Simulation summary

When CuFeVO5 (Pnma) is calculated with DFT (r2SCAN), the magnetic moment is 0.00 μB per atom.
When GeBr2 (Fd-3m) is calculated with hybrid DFT (HSE06), the calculated least direct gap is 3.44 eV.
We ran DFT (r2SCAN) on Mg2HfCrC2N2 (P63/mmc) and found that its shear modulus is 96 GPa and its Young's modulus is 244 GPa.
We ran r2SCAN+rVV10 on IrI2Br2 (P-1) (spin-restricted) and found that its formation energy is -0.25 eV per atom.